a-InZnO (In:Zn = 5:1), O atom (bonded to 4 In; 2.61 Å from the defect) at an O vacancy (charge +2; the missing O was bonded to 4 In; nearest metals In at 2.1 Å, In at 2.4 Å, In at 2.6 Å, In at 3.1 Å and In at 3.1 Å)
functional: r2SCAN
remark: not checked against measurements; a learned potential made the glass; without the cell's charged background, about 0.2 eV higher per unit of positive charge; with the core hole its sign may differ
O 1s XPS binding energy shift (initial-state approximation) referenced to the mean of all O sites in the defect-free film: 0.48 eV
initial-state O 1s core-level binding energy shift relative to the same atom in the defect-free structure: 0.66 eV